{"formula": "RhPb", "sg": "P6/mmm", "xc": "r2SCAN meta-GGA", "remark": "metallic, and in good metals electrons carry most of the heat", "K/G": 2.24, "v_l [km/s]": 4.03, "shear sound velocity [km/s]": 2.13, "average acoustic velocity [km/s]": 2.39, "Θ_D [K]": 258, "κ_min [W/m·K]": 0.61}